Computed values

Task: estimate the r²SCAN result for Ga5Al2P3Sb4 (space group R3m) (+1.5% biaxial strain in the (0001) plane).
Answer: strain energy per atom 4.925 meV atom⁻¹ and mean in-plane stress σ∥ (positive = tensile) 2.038 GPa

Q: What does GGA-PBEsol give for Li₂MgZnAs₂ (space group P4̄m2) (1:1 superlattice)?
A: The volume per atom is 18.2 Å³/atom.